rutile tin dioxide, carbon dopant on an oxygen site, q = +4, C displaced from the lattice site on relaxation, similar to a vacancy–interstitial complex by HSE06 (remark: rough, as a distortion around the defect is nearly unstable) -> C–O stretching force constant for the 3 nearest O atoms among the neighbors of C and of its initial site 32.9 eV/Å², longitudinal spring constant between carbon and its 4th nearest oxygen atom among the neighbors of its relaxed and initial positions -1.0 eV/Å², longitudinal spring constant between carbon and its nearest tin atom among the neighbors of its relaxed and initial positions 3.5 eV/Å², C–Sn stretching force constant for the 2nd nearest Sn atom among the neighbors of C and of its initial site 2.8 eV/Å², radial force constant for the 3rd shortest C–Sn contact (counting Sn atoms neighbouring C or its unrelaxed site) 0.1 eV/Å²